Formula	Space group	Theory	Remark	Result
La7Pt2Ge2	Imm2	r2SCAN	-	lanthanum 5d occupation number per atom 2.1; lanthanum 5d band centre (filled states only, Fermi level at zero) -1.77 eV; lanthanum 4f occupation number per atom 0.2; lanthanum 4f band centre (filled states only, Fermi level at zero) -1.62 eV; platinum 5d occupation number per atom 8.9; platinum 5d band centre (filled states only, Fermi level at zero) -3.57 eV
LaPd2Al8	C2/m	r2SCAN	-	dip position in the reflection spectrum 510 nm; dip reflectance 57 %
KBa2V2F11	C2/m	r²SCAN+U	-	b-axis electron effective mass 16 m₀; me* along c 18 m₀
Ra2MgNpO6	Fm-3m	r2SCAN	-	ΔHf -3.15 eV per atom
La3Zr2TaN6	C2/m	r2SCAN	-	L* 66; CIELAB a* (+ red, − green) 32; b* value 37; CIELAB chroma C* 49
C10H13BrN2O4	P21	r²SCAN with spin–orbit coupling	-	valence-band spin splitting 9 meV; spin-splitting coefficient αVB 0.14 eV Å; conduction-band spin splitting Δc 0.00 meV
anti-Th3P4-type Pr4Bi3	-	r²SCAN+rVV10	4f moments left out	d ln M/d ln V 4.51; modulus of hydrostatic compression 55.1 GPa
Sr2Au3In2	Cmcm	r2SCAN	-	absorption cross section per unit volume of a small sphere in water from 400 to 700 nm 21 μm²/μm³; absorption cross section per unit volume of a small sphere in water from 700 to 1350 nm 6.6 μm²/μm³
MgGaAl	F-43m	r2SCAN	-	real dielectric function ε1(633 nm) 34; imaginary part of the dielectric function at 633 nm 26
Yb2CuOsO6	C2/m	r2SCAN	-	DOS at EF with SOC 1.18 per eV per atom
HfTiPd6	P4/mmm	r2SCAN	-	shear elastic modulus 93.2 GPa; E 241 GPa; negative ratio of transverse to axial strain 0.29; ρ 11.8 g/cm3; modulus of hydrostatic compression 196 GPa; universal anisotropic index 0.30
Zn3In2Te6	R3	r²SCAN+rVV10	-	stiffness matrix element C11 66.7 GPa; stiffness matrix element C12 27.6 GPa; stiffness matrix element C13 16.7 GPa; stiffness matrix element C33 79.2 GPa; stiffness matrix element C44 15.1 GPa; stiffness matrix element C14 0.0 GPa
HfTiCu2Ge4	P4mm	r2SCAN	-	ε″ (interband, 0.5 eV) 43; ε″ (interband, 0.75 eV) 28; ε″ (interband, 1 eV) 28; ε″ (interband, 1.25 eV) 38; ε″ (interband, 1.5 eV) 33; ε″ (interband, 2 eV) 25
SnNTe	P21/c	r²SCAN+rVV10	-	mean net atomic charge of Sn from Bader analysis 0.69 e; mean net atomic charge of N from Bader analysis -0.03 e; mean net atomic charge of Te from Bader analysis -0.67 e
C8H16Au2N8Zn	C2/m	HSE06	-	computed min. direct gap 2.71 eV; bandgap calculated with spin–orbit coupling (SOC) 2.52 eV; computed direct band gap with SOC 2.52 eV
Sr2CaAu4Sn3	P-4m2	r2SCAN	-	abs(CQ) for Ca 3.00 MHz; highest NQR transition frequency for Ca 0.642 MHz
LaScRuSi2	I-4m2	r2SCAN	-	absorption cross section per unit volume of a small sphere in water from 400 to 700 nm 13 μm²/μm³; absorption cross section per unit volume of a small sphere in water from 700 to 1350 nm 4.6 μm²/μm³
Mg4Ag5Bi	P4/mmm	r2SCAN	-	atomic volume 19.3 A^3/atom
ZnMnSe2	R3m	r2SCAN	-	atomic volume 23.9 A^3/atom
AgBiOTe	P4/nmm	r²SCAN shifted to the HSE06 gap	-	computed absorption edge offset above Eg 0.54 eV; E_onset (direct absorption, α = 10/μm) 1.75 eV; α_direct at λ = 589 nm 24 per μm; ideal PCE at 0.5 μm absorber thickness (direct transitions only) 12.7 %
Mg14ZnCoO16	P4/mmm	r²SCAN+U shifted to the HSE06 gap	-	E_onset (direct absorption, α = 1/μm) 5.77 eV; computed absorption edge offset above Eg 1.10 eV; E_onset (direct absorption, α = 10/μm) 6.19 eV; α_direct at λ = 589 nm 0.00 per μm; ideal PCE at 0.5 μm absorber thickness (direct transitions only) 0.0 %
Y5In6	Immm	r2SCAN	-	first-neighbor distance r(In–In) 3.08 Å; minimum Y–In interatomic distance 3.14 Å
Rb3HoTm2O6	C2/m	r2SCAN	-	electron effective mass m* 0.57 m₀
K3CeAc3O8	R-3m	HSE06	-	computed energy gap 4.29 eV
Y3Ir3Al	Cmcm	r2SCAN	-	ε″ (interband, 0.5 eV) 63; ε″ (interband, 0.75 eV) 48; ε″ (interband, 1 eV) 36; ε″ (interband, 1.25 eV) 26; ε″ (interband, 1.5 eV) 23; ε″ (interband, 2 eV) 16
MgUB2O7	Pbcm	r2SCAN	-	magnesium electric field gradient (Vzz) 1.81 ×10²¹ V/m²; electric field gradient asymmetry η at the magnesium nucleus 0.32; abs(CQ) for Mg 8.70 MHz; highest NQR transition frequency for Mg 2.56 MHz; uranium electric field gradient (Vzz) -87.2 ×10²¹ V/m²; electric field gradient asymmetry η at the uranium nucleus 0.94
NaCeCu2Cl8	P-1	r²SCAN+U	-	Ce magnetic moment -0.05 Bohr magnetons; Cu magnetic moment 0.37 Bohr magnetons
Ba(OH)2·H2O	Pmc21	r²SCAN+rVV10	-	computed min. direct gap 4.91 eV
MgFeP4O12	C2/c	r²SCAN+U	-	stiffness matrix element C11 91.8 GPa; stiffness matrix element C12 36.1 GPa; stiffness matrix element C13 42.8 GPa; stiffness matrix element C22 143 GPa; stiffness matrix element C23 64.9 GPa; stiffness matrix element C33 117 GPa
Gd3CuSnS7	P63	HSE06	-	computed min. direct gap 2.56 eV; bandgap calculated with spin–orbit coupling (SOC) 2.56 eV
Tl4RhSbCl12	P4/mmm	r²SCAN+rVV10 shifted to the HSE06 gap	-	long-wavelength refractive index 2.11; high-frequency dielectric constant 4.44; refractive index at 589 nm 2.06; zero-frequency electronic birefringence Δn(0) 0.037; optical birefringence at 589 nm 0.631; E_onset (direct absorption, α = 1/μm) 1.88 eV
MgCu4Zn3	P4/mmm	r2SCAN	-	average atomic basin volume of magnesium from Bader analysis 5.3 Å^3; average atomic basin volume of copper from Bader analysis 14.7 Å^3; average atomic basin volume of zinc from Bader analysis 13.3 Å^3